First-principles data

r²SCAN-D4//ωB97X-D3(BJ) gives the gas-phase DEA reaction AsHBr2 + e⁻ → AsHBr⁻ + Br (remark: not checked against measurements) a thermochemical threshold energy at 0 K of 1.12 eV.
B2GP-PLYP-D3(BJ)//ωB97X-D3(BJ) gives the electron-induced dipolar dissociation of gaseous GaClBr into Cl⁻ and GaBr⁺ (remark: not checked against measurements) a thermochemical threshold energy at 0 K of 8.09 eV.
B2GP-PLYP-D3(BJ)//ωB97X-D3(BJ) predicts that the gas-phase dissociative ionization e⁻ + SiH2Ph → SiHPh + H⁺ + 2 e⁻ (remark: not checked against measurements) has a thermochemical threshold energy at 0 K of 16.32 eV.
r²SCAN-D4//ωB97X-D3(BJ) gives the reaction CF3CH2OCF2CHF2(g) + e⁻ → CHF2CF2OCH2(g) + CF3⁻(g) (parent molecule: 1,1,2,2-tetrafluoroethyl 2,2,2-trifluoroethyl ether) (remark: not checked against measurements) a thermochemical threshold energy at 0 K of 2.22 eV.
CCSD(T)//ωB97X-D3(BJ) gives gas-phase NH2⁺ formation via e⁻ + Ti(NH2)4 → Ti(NH2)3 + NH2⁺ + 2e⁻ (remark: not checked against measurements) a thermochemical threshold energy at 0 K of 14.92 eV.
B2GP-PLYP-D3(BJ)//ωB97X-D3(BJ) gives the gas-phase dissociative ionization e⁻ + InMe(OH)2 → In(OH)2 + CH3⁺ + 2 e⁻ (remark: not checked against measurements) a thermochemical threshold energy at 0 K of 12.37 eV.
B2GP-PLYP-D3(BJ)//ωB97X-D3(BJ) gives the reaction Pt(OH)2(g) + e⁻ → Pt(OH)(g) + OH⁻(g) (remark: not checked against measurements; a ground state's spin is unsure) a thermochemical threshold energy at 0 K of 1.71 eV.
PBE0-D3(BJ)//ωB97X-D3(BJ) gives the gas-phase ion-pair formation e⁻ + RhCp(CO) → Rh(CO)⁺ + Cp⁻ + e⁻ (remark: not checked against measurements; a ground state's spin is unsure) a thermochemical threshold energy at 0 K of 8.97 eV.
r²SCAN-D4//ωB97X-D3(BJ) gives the gas-phase dissociative ionization e⁻ + FeBr → Fe⁺ + Br + 2 e⁻ (remark: not checked against measurements; includes a large, rough spin-orbit shift; a ground state's spin is unsure) a thermochemical threshold energy at 0 K of 11.05 eV.
B2GP-PLYP-D3(BJ)//ωB97X-D3(BJ) gives the gas-phase dissociative electron attachment e⁻ + Al(iPr)3 → Al(iPr)2 + iPr⁻ (remark: not checked against measurements) a thermochemical threshold energy at 0 K of 3.31 eV.
PBE0-D3(BJ)//ωB97X-D3(BJ) gives the gas-phase ion-pair formation e⁻ + SnF4(NH3) → SnF4⁻ + NH3⁺ + e⁻ (remark: not checked against measurements) a thermochemical threshold energy at 0 K of 8.71 eV.
r²SCAN-D4//ωB97X-D3(BJ) predicts that Ru(CO)⁻ formation through loss of neutral NH3 in DEA to gaseous Ru(CO)(NH3) (remark: not checked against measurements) has a thermochemical threshold energy at 0 K of 0.05 eV.
PBE0-D3(BJ)//ωB97X-D3(BJ) gives the gas-phase dissociative ionization e⁻ + MgHEt → MgH + C2H5⁺ + 2 e⁻ (remark: not checked against measurements) a thermochemical threshold energy at 0 K of 10.39 eV.
B2GP-PLYP-D3(BJ)//ωB97X-D3(BJ) predicts that the gas-phase ion-pair formation e⁻ + InCl2Br → InCl2⁺ + Br⁻ + e⁻ (remark: not checked against measurements) has a thermochemical threshold energy at 0 K of 8.05 eV.
PBE0-D3(BJ)//ωB97X-D3(BJ) predicts that the gas-phase dissociative ionization e⁻ + ZrCl3(StBu) → ZrCl3 + StBu⁺ (rearranged) + 2 e⁻ (remark: not checked against measurements) has a thermochemical threshold energy at 0 K of 9.92 eV.
r²SCAN-D4//ωB97X-D3(BJ) gives the gas-phase reaction e + SF6 → SF5 + F⁺ + 2e (remark: not checked against measurements) a thermochemical threshold energy at 0 K of 21.69 eV.
B2GP-PLYP-D3(BJ)//ωB97X-D3(BJ) gives H⁻ production by DEA to gas-phase YH2(OH) with YH(OH) as the neutral fragment (remark: not checked against measurements) a thermochemical threshold energy at 0 K of 2.40 eV.
CCSD(T)//ωB97X-D3(BJ) predicts that the gas-phase reaction e + SF4Br → SF3Br + F⁺ + 2e (remark: not checked against measurements; a species has a lower, rearranged form; the neutral has a lower form) has a thermochemical threshold energy at 0 K of 18.74 eV.
r²SCAN-D4//ωB97X-D3(BJ) predicts that the gas-phase ion-pair formation e⁻ + Ru(CO)4(SMe2) → Ru(CO)4⁻ + Me2S⁺ + e⁻ (remark: not checked against measurements) has a thermochemical threshold energy at 0 K of 7.43 eV.
PBE0-D3(BJ)//ωB97X-D3(BJ) predicts that the gas-phase dissociative electron attachment e⁻ + LaMe3 → LaMe2 + CH3⁻ (remark: not checked against measurements) has a thermochemical threshold energy at 0 K of 2.72 eV.
B2GP-PLYP-D3(BJ)//ωB97X-D3(BJ) gives the gas-phase dissociative electron attachment e⁻ + ZnMe(NC4H8) → ZnMe⁻ + NC4H8 (ligand: pyrrolidino) (remark: not checked against measurements) a thermochemical threshold energy at 0 K of 2.20 eV.
CCSD(T)//ωB97X-D3(BJ) gives Cl⁻ production by DEA to gas-phase SCl2 with SCl as the neutral fragment (remark: not checked against measurements) a thermochemical threshold energy at 0 K of -1.01 eV.
ωB97M-V//ωB97X-D3(BJ) gives the gas-phase dissociative ionization e⁻ + CHBr3 → CBr3⁺ + H + 2 e⁻ a thermochemical threshold energy at 0 K of 11.76 eV.
B2GP-PLYP-D3(BJ)//ωB97X-D3(BJ) gives the gas-phase dissociative electron attachment e⁻ + TeHMe → TeMe + H⁻ (remark: not checked against measurements) a thermochemical threshold energy at 0 K of 2.08 eV.